First-principles data

Q: What does HSE06@PBE give for cubic Cs2GeCl6(1 1 1) surface [Fm-3m, cubic] (t_film = 22.8 Å)?
A: The conduction band minimum below the vacuum level is 4.05 eV.

Task: estimate the revTPSS result for a sheet of P-AuBr (2-layer stack).
Answer: conduction band minimum below the vacuum level 3.44 eV

When Cs2Te (Pnma) is measured, the electron affinity is 0.2 eV.
Q: What does DFT-PBEsol give for orthorhombic Cs2Te(0 0 1) surface [Pnma, orthorhombic] (t_film = 11.4 Å)?
A: The conduction band minimum below the vacuum level is 1.29 eV.

Task: estimate the DFT (LDA) result for a sheet of 2H-CdI2 [P-3m1, trigonal] (1 ML).
Answer: conduction band minimum below the vacuum level 3.88 eV

Q: What does PBE+D3 give for a sheet of Pb3GeI8?
A: The conduction band minimum below the vacuum level is 3.80 eV.

Task: estimate the r²SCAN+D3(BJ) result for a sheet of monoclinic Bi2Sb4Te9 [Cm, monoclinic] (2-layer stack) (remark: doubtful).
Answer: conduction band minimum below the vacuum level 4.32 eV

Q: What does DFT (r2SCAN) give for Si(0 0 1) surface (17.8 Å film with H-terminated surfaces)?
A: The conduction band minimum below the vacuum level is 3.88 eV.

Q: What does DFT-PBE give for rhombohedral ordered CdS0.5Se0.5(11-20) surface [R3m, rhombohedral] (t_film = 8.6 Å)?
A: The conduction band minimum below the vacuum level is 4.37 eV.

Task: estimate the BLYP result for orthorhombic HfGeO4(1 0 0) surface [Cmmm, orthorhombic] (t_film = 9.9 Å).
Answer: conduction band minimum below the vacuum level 6.93 eV

Task: estimate the DFT-PBEsol result for rhombohedral Al2S3(10-10) surface [R-3c, rhombohedral] (t_film = 7.0 Å).
Answer: conduction band minimum below the vacuum level 4.09 eV

Q: What does DFT (r2SCAN) give for monoclinic PtPdSe2S2(0 1 0) surface [P21/c, monoclinic] (t_film = 5.6 Å)?
A: The conduction band minimum below the vacuum level is 4.94 eV.

Task: estimate the HSE06@PBE result for a sheet of monoclinic WMo2S2Se4 [Cm, monoclinic] (1 ML).
Answer: conduction band minimum below the vacuum level 3.34 eV

Q: What does DFT-PBE give for monoclinic Hf2N2O(1 0 0) surface [C2/m, monoclinic] (t_film = 17.8 Å)?
A: The conduction band minimum below the vacuum level is 2.81 eV.

Q: What does DFT (LDA) give for a (001) film of HfO2 (thickness ~8 Å, V replacing the outermost Hf atoms)?
A: The conduction band minimum below the vacuum level is 4.41 eV.

Task: estimate the DFT (LDA) result for the (11-20) surface of YAlN2 [R-3m] (8.0 Å film).
Answer: conduction band minimum below the vacuum level 2.68 eV

Task: estimate the DFT-PBEsol result for rhombohedral ordered PbS0.5Se0.5(10-10) surface [R-3m, rhombohedral] (t_film = 3.7 Å).
Answer: conduction band minimum below the vacuum level 3.82 eV